tetragonal Sr₂Au₃Al₄Ge (P4̄m2, No. 115) / r2SCAN / R at λ = 450 nm: 54 % / R at λ = 550 nm: 55 % / R at λ = 633 nm: 60 % / R at λ = 650 nm: 61 %
trigonal NiRhRuO₆ (P3̄1c, No. 163) / r²SCAN+U / electron band mass: 3.40 m0
orthorhombic CaYbZn₄ (Imm2, No. 44) / r2SCAN / absorptive part of the interband relative permittivity at 0.5 eV: 100 / absorptive part of the interband relative permittivity at 0.75 eV: 70 / absorptive part of the interband relative permittivity at 1 eV: 39 / absorptive part of the interband relative permittivity at 1.25 eV: 26 / absorptive part of the interband relative permittivity at 1.5 eV: 23 / absorptive part of the interband relative permittivity at 2 eV: 19
cubic NiZn₇ (Fm3̄m, No. 225) / r2SCAN / absorptive part of the interband relative permittivity at 3 eV: 20 / absorptive part of the interband relative permittivity at 5 eV: 4.3
monoclinic NaLiRhF₅ (C2/c, No. 15) / r2SCAN / electron DOS effective mass: 7.4 m0 / effective density of states in the conduction band at 300 K: 5e+20 cm⁻³ / ΔE to next CB: 0.79 eV / hole effective mass m_p*: 5.3 m0 / hole density-of-states effective mass: 15 m0 / effective valence band density of states (300 K): 1.4e+21 cm⁻³
orthorhombic La₃Ag₂Zn₂Si₄ (Immm, No. 71) / r2SCAN / bare intraband plasma frequency ħω_p: 3.06 eV / minimum Drude plasma frequency over polarization directions: 2.74 eV / lowest bulk plasmon energy: 13.55 eV / solar absorptance of an opaque sample: 50 % / visible light transmittance of a 10 nm film: 27 % / bandwidth of hyperbolic dispersion: 0.00 eV
trigonal HgRe₂O₈ (P3̄, No. 147) / r²SCAN+rVV10 / Hg 5d electron count per atom (filled states): 9.9 / band center ε_5d − E_VBM of occupied Hg states: -4.17 eV / Re 5d electron count per atom (filled states): 3.9 / band center ε_5d − E_VBM of occupied Re states: -4.28 eV / O 2p electron count per atom (filled states): 4.7 / band center ε_2p − E_VBM of occupied O states: -2.21 eV
monoclinic lead iodate (P2₁/c, No. 14) / r2SCAN / V/N: 16 A^3/atom